IrRhZnGa [F-43m], (110) in-plane biaxial strain of +3% | r²SCAN+SOC | electronic density of states near the Fermi level (within about 0.2 eV): 0.261 states/eV per atom | avg. Fermi velocity vF: 8.455 10⁵ m/s | E_strained − E_unstrained: 26.03 meV atom⁻¹ | mean biaxial stress (tension positive): 9.548 GPa